At the rev-vdW-DF2 level, tetragonal NbGe$_{2}$ (I4/mmm, tetragonal) shows a formation energy per atom of -0.28 eV per atom. In the lab, NbGe2 (P6222) shows a formation enthalpy of -20.8 kcal/mol (298 K).

At the rVV10 level, monoclinic Sn$_{3}$Se$_{2}$I$_{2}$ (C2/m, monoclinic) shows a formation energy per atom of -0.63 eV per atom.

According to r2SCAN, monoclinic Ba$_{3}$Sr$_{5}$Pb$_{16}$ (Pm, monoclinic) (remark: doubtful: it includes the strain energy of another functional's geometry) has a formation energy per atom of -0.53 eV per atom.

At the rMS-RPBEl level, tetragonal Y$_{3}$Ga (P4/mmm, tetragonal) shows a formation energy per atom of -0.31 eV per atom.

According to LAK, monoclinic Al$_{5}$NAs$_{3}$Sb (Cm, monoclinic) (remark: doubtful: it includes the strain energy of another functional's geometry) has a formation energy per atom of -0.46 eV per atom.

According to HSE06, BaZn2GaGe (I-4m2) (remark: doubtful: it includes the strain energy of another functional's geometry) has a formation energy per atom of -0.32 eV per atom.

At the PET-OMat-S (machine-learned potential) level, orthorhombic Hf$_{2}$MnN (Cmcm, orthorhombic) shows a formation energy per atom of -0.87 eV per atom.

According to HSE06, trigonal PtPbPO$_{6}$ (P312, trigonal) has a formation energy per atom of -1.14 eV per atom.

According to MACE-MPA-0 (machine-learned potential), orthorhombic Mn$_{3}$B$_{4}$ (Immm, orthorhombic) has a formation energy per atom of -0.49 eV per atom. When it is measured, the formation enthalpy is -236.4 kJ/mol (orthorhombic, 298 K).

At the PBEsol level, tetragonal Rb$_{2}$CrF$_{4}$ (I4/mmm, tetragonal) shows a formation energy per atom of -2.52 eV per atom.

According to AM05, trigonal ZnCd$_{5}$Te$_{6}$ (P31m, trigonal) has a formation energy per atom of -0.33 eV per atom.

According to PET-MAD-S 1.6 (machine-learned potential), ScRu2GeP (I4mm) has a formation energy per atom of -0.85 eV per atom.

According to r2SCAN, YZn3Al2 (P6/mmm) has a formation energy per atom of -0.27 eV per atom.

At the SevenNet-0 (machine-learned potential) level, cubic ZrPdNiGe (F$\bar{4}$3m, cubic) shows a formation energy per atom of -0.56 eV per atom.

At the r²SCAN+D3(BJ) level, trigonal Cs$_{3}$YNb$_{2}$O$_{8}$ (P$\bar{3}$m1, trigonal) shows a formation energy per atom of -2.86 eV per atom.

At the r²SCAN+rVV10 level, tetragonal VCr$_{7}$ (I4/mmm, tetragonal) (remark: doubtful: a missing or small moment may come from starting with too little spin, or none) shows a formation energy per atom of 0.17 eV per atom.

At the SOGGA level, trigonal V$_{3}$Re$_{2}$WP$_{6}$ (P$\bar{3}$1m, trigonal) shows a formation energy per atom of -0.68 eV per atom.

At the SCAN+rVV10 level, LaBiO2S (I4mm) shows a formation energy per atom of -2.27 eV per atom.

According to LAK, FeMo3Al2 (P3m1) (remark: not the ground state; doubtful: it includes the strain energy of another functional's geometry) has a formation energy per atom of -0.09 eV per atom.

At the LAK level, hexagonal LuIr$_{2}$Al$_{3}$ (P6/mmm, hexagonal) shows a formation energy per atom of -0.93 eV per atom.

According to SevenNet-l3i5 (machine-learned potential), monoclinic Ta$_{2}$NbCN$_{2}$ (Cm, monoclinic) has a formation energy per atom of -0.84 eV per atom.

According to PBEsol, rhombohedral ZnMg$_{3}$S$_{3}$Se (R3m, rhombohedral) has a formation energy per atom of -1.20 eV per atom.

According to HSE06, rhombohedral RuPdO$_{2}$ (R$\bar{3}$m, rhombohedral) has a formation energy per atom of -0.59 eV per atom.

At the HSE06 level, trigonal CaYCu$_{2}$Ge$_{2}$ (P$\bar{3}$m1, trigonal) shows a formation energy per atom of -0.63 eV per atom.